Simulation summary

Compound & Space group & Case & Functional & Result \\
\hline
Mn2VGe & Fm-3m & double counting: fixed, kelvin: 600 & r²SCAN+DMFT at 600 K with a fixed double counting, paramagnetic & paramagnet's gap by DMFT 0.0 eV; paramagnet's largest lasting local moment along one axis by DMFT 0.69 μB; largest instantaneous local moment along one axis by DMFT 2.12 μB \\
La3NiGe2 & Pnma & - & PBEsol+DMFT at 600 K with a fixed double counting, paramagnetic & paramagnet's gap by DMFT 0.0 eV; mass enhancement by DMFT 1.04; electronic heat capacity coefficient γ by DMFT, per formula unit 16.2 mJ/(mol K²); largest instantaneous local moment along one axis by DMFT 1.02 μB; paramagnet's largest lasting local moment along one axis by DMFT 0.05 μB \\
Ti2NbSi & Cmcm & j: 0.0, double counting: fixed, bands: r2scan, kelvin: 600 & r²SCAN+DMFT at 600 K with J = 0 eV and a fixed double counting, paramagnetic & paramagnet's gap by DMFT 0.0 eV; mass enhancement by DMFT 1.13; electronic heat capacity coefficient γ by DMFT, per formula unit 6.6 mJ/(mol K²); paramagnet's largest lasting local moment along one axis by DMFT 0.07 μB; largest instantaneous local moment along one axis by DMFT 1.595 μB \\
FeCo6 & C2/m & - & PBEsol+DMFT at 600 K with a fixed double counting, paramagnetic & paramagnet's gap by DMFT 0.0 eV; largest instantaneous local moment along one axis by DMFT 2.63 μB; paramagnet's largest lasting local moment along one axis by DMFT 2.30 μB \\
ZrTa3C4 & I4/mmm & - & r²SCAN+DMFT at 600 K with a fixed double counting, paramagnetic & paramagnet's gap by DMFT 0.0 eV; mass enhancement by DMFT 1.03; electronic heat capacity coefficient γ by DMFT, per formula unit 5.6 mJ/(mol K²); largest instantaneous local moment along one axis by DMFT 1.60 μB; paramagnet's largest lasting local moment along one axis by DMFT 0.04 μB \\
La12Co5In & Immm & - & PBEsol+DMFT at 600 K with a fixed double counting, paramagnetic & paramagnet's gap by DMFT 0.0 eV; mass enhancement by DMFT 1.25; electronic heat capacity coefficient γ by DMFT, per formula unit 45.7 mJ/(mol K²); instantaneous local moment by DMFT 1.551 μB; lasting local moment by DMFT 0.49 μB \\
Ni5Ir & C2/m & - & PBEsol+DMFT at 600 K with a fixed double counting, paramagnetic & paramagnet's gap by DMFT 0.0 eV; mass enhancement by DMFT 1.60; electronic heat capacity coefficient γ by DMFT, per formula unit 42.9 mJ/(mol K²); largest instantaneous local moment along one axis by DMFT 1.06 μB; paramagnet's largest lasting local moment along one axis by DMFT 0.25 μB \\
ZrNiGa & P-62c & double counting: fixed, bands: r2scan, kelvin: 600 & r²SCAN+DMFT at 600 K with a fixed double counting, paramagnetic & paramagnet's gap by DMFT 0.0 eV; mass enhancement by DMFT 1.10; electronic heat capacity coefficient γ by DMFT, per formula unit 2.8 mJ/(mol K²); paramagnet's largest lasting local moment along one axis by DMFT 0.00 μB; largest instantaneous local moment along one axis by DMFT 1.03 μB \\
YCo3GeB & P6/mmm & - & PBEsol+DMFT at 600 K with a fixed double counting, paramagnetic & paramagnet's gap by DMFT 0.0 eV; mass enhancement by DMFT 1.32; electronic heat capacity coefficient γ by DMFT, per formula unit 8.8 mJ/(mol K²); largest instantaneous local moment along one axis by DMFT 1.40 μB; paramagnet's largest lasting local moment along one axis by DMFT 0.11 μB \\
Ruddlesden–Popper Sr4Cr3O10 & - & double counting: fixed, bands: r2scan, kelvin: 600 & r²SCAN+DMFT at 600 K with a fixed double counting, paramagnetic & paramagnet's gap by DMFT 0.0 eV; paramagnet's largest lasting local moment along one axis by DMFT 1.85 μB; largest instantaneous local moment along one axis by DMFT 2.374 μB \\
Zr2MoIn & Fm-3m & double counting: fixed, bands: pbesol, kelvin: 600 & PBEsol+DMFT at 600 K with a fixed double counting, paramagnetic & paramagnet's gap by DMFT 0.0 eV; mass enhancement by DMFT 1.02; electronic heat capacity coefficient γ by DMFT, per formula unit 6.1 mJ/(mol K²); lasting local moment by DMFT 0.02 μB; instantaneous local moment by DMFT 1.624 μB \\
Ti3SnC & Cmcm & - & PBEsol+DMFT at 600 K with a fixed double counting, paramagnetic & paramagnet's gap by DMFT 0.0 eV; mass enhancement by DMFT 1.19; electronic heat capacity coefficient γ by DMFT, per formula unit 8.2 mJ/(mol K²); largest instantaneous local moment along one axis by DMFT 1.61 μB; paramagnet's largest lasting local moment along one axis by DMFT 0.15 μB \\